DFT results

- LaAg3Zn2 in P6/mmm, neutral Ag vacancy, 36-atom cell, from the pure elements: r2SCAN+SOC (remark: doubtful: it includes the strain energy of another functional's geometry) defect formation energy 1.02 eV
- Ba2Cu3BiO6 in P4/mmm: GGA-PBEsol E_f -1.45 eV/atom
- Au5Sn4 in I4/m: GGA-PBEsol V/N 23.5 Å³ per atom
- FrK2NbO4 in I-42m, (100) surface, 6.5 Å film: GGA-PBEsol CBM depth below vacuum 2.07 eV
- YMnFeSi2 in I-4m2, (100) surface, 5.8 Å film: HSE (remark: doubtful: it includes the strain energy of another functional's geometry) γ_surf 1.76 J m-2
- U2RhC2 in I4/mmm: r²SCAN N(E) within ~0.2 eV of E_F 0.767 states/eV per atom, spin polarisation in the vicinity of the Fermi level 72.87 %, largest on-site spin moment 1.458 μ_B
- La2Ir in P-3m1, neutral interstitial La, simulation box of 27 atoms: r²SCAN N(E) within ~0.4 eV of E_F 0.912 states/eV per atom
- Re2SSe2Te in P-1, sheet, 2 layers: DFT-LDA computed direct gap E_g,dir 1.291 eV
- YNi2Ga, (11-20)-oriented film, slab thickness of about 12 Å, indexed in the ordered cell, Ga atoms nearest the surface replaced with In: GGA-PBEsol average nearest-neighbor distance ⟨d_NN⟩ 2.474 Å, thickness d from the bottommost to the topmost atom 10.88 Å, separation between a replacement atom and the closest atom in the rest of the thin film 2.525 Å
- Zr4NbPd3 (110) surface in P4/mmm, film 4.8 angstroms in thickness: HSEsol (remark: doubtful: it includes the strain energy of another functional's geometry) γ_surf 1.74 J m-2
- Mn6Co5Pt (001) surface in Immm, film 12.1 angstroms in thickness: HISS largest on-site spin moment 4.141 μ_B
- AgF2H in R-3m, (11-20) surface, 3.7 Å film: revTPSS VBM depth below vacuum 6.28 eV
- K2HOBr (010) surface in P21/m, film 8.4 angstroms in thickness: HISS VBM depth below vacuum 6.71 eV
- SbP5 in P21/m: r²SCAN lattice parameter a 4.849 Å, lattice parameter b 9.522 Å, unit-cell edge length c 5.755 Å, theoretical density 3.557 g/cm^3, average nearest-neighbor distance ⟨d_NN⟩ 2.267 Å, β (conventional cell) 103.6 degrees
- alpha-germanium monoselenide in Pnma, Cu replacing Ge, site fraction 1/16: DFT-LDA (remark: doubtful: it includes the strain energy of another functional's geometry) substitution energy 0.78 eV
- SrNi2Si2N in I4/mmm, Ba replacing Sr, site fraction 1/5: r²SCAN N(E) within ~0.4 eV of E_F 0.355 states/eV per atom
- La4SbSe2S in Imma: PET-OMat-S (machine-learned potential) wavenumber of the lowest-lying optical phonon at the Brillouin zone centre (negative if imaginary) 58.47 cm⁻¹
- HfAuAg in P4/nmm, Ga replacing Au, site fraction 1/8: PET-OMat-S (machine-learned potential) substitution energy 0.58 eV
- Ir3Co4Ag in P2/m, Fe replacing Co (site 1 of 3), site fraction 1/16: TM (remark: doubtful: it includes the strain energy of another functional's geometry) substitution energy -0.26 eV
- Hf4O in Pm-3m, neutral O vacancy, 40-atom cell: GGA-PBEsol N(E) within ~0.4 eV of E_F 0.809 states/eV per atom
- Ag3In in P63/mmc: PBEsol+D3(BJ) N(E) within ~0.2 eV of E_F 0.308 states/eV per atom
- Sr2Sb2O2Se3 in C2/m: HSE median of the energy distribution of optical transitions 3.336 eV
- Zr3S2Se3Te in Cm, sheet, 1 layer: HSE06+D3 computed direct gap E_g,dir 0.804 eV
- W3Mo4 in I4/mmm, neutral Mo-site vacancy (site 2 of 2), simulation box of 35 atoms: MS-PBEl N(E) within ~0.4 eV of E_F 0.556 states/eV per atom